First-principles data

orthorhombic Ba3 Li2 Si2 in Pbcm by DFT (r2SCAN) → nearest neighbours (Li–Si) 2.78 Å, nearest neighbours (Ba–Si) 3.32 Å
rhombohedral F2 Ni1 Te1 in R-3m by r2SCAN+U+rVV10 → formation energy -1.48 eV per atom
tetragonal Hf2 Ir1 Zr1 in P4/mmm by DFT (r2SCAN) → plasma frequency 4.40 eV, rms Fermi velocity 4.25 ×10⁵ m/s, resistivity times mean free path 11.6 ×10⁻¹⁶ Ω m², lowest plasma frequency 4.16 eV, highest plasma frequency 4.51 eV, resistivity times mean free path along best axis 11.1 ×10⁻¹⁶ Ω m²
CsInNpBr6 in P312 by r2SCAN+U → quadrupole coupling size (In) 29.7 MHz, highest NQR line (In) 4.95 MHz, field gradient Vzz (Br) 10.4 ×10²¹ V/m², field gradient's asymmetry (Br) 0.72, quadrupole coupling size (Br) 77.6 MHz, highest NQR line (Br) 42.0 MHz